First-principles data

Task: estimate the r²SCAN+D3 result for δ-Er$_2$S$_3$.
Answer: lattice parameter a 10.037 Å, cell length b 3.953 Å, unit-cell edge length c 17.390 Å and unit cell parameter beta 98.65 degrees

Task: estimate the PBE+D3 result for inverse spinel CuFe2O4 (Imma) (remark: D3 may have made this false).
Answer: lattice parameter a 5.730 Å, cell length b 5.762 Å and unit-cell edge length c 8.847 Å